Simulation summary

formula & symmetry & case & functional & density of electronic states g(E) within roughly 0.4 eV on either side of the Fermi level [states/eV per atom] \\
\hline
RuRh2Pt & I-4m2 & - & SOGGA & 1.256 \\
orthorhombic Mo$_{5}$RuPtAl & Pmm2, no. 25 & neutral ruthenium monovacancy, supercell of 32 atoms & r2SCAN & 0.643 \\
orthorhombic In$_{6}$AsSb$_{5}$ & Amm2, no. 38 & - & HSE06 & 0.286 \\
monoclinic Sr$_{3}$Zn$_{2}$Sn$_{2}$ & C2/m, no. 12 & - & r²SCAN+rVV10 & 0.433 \\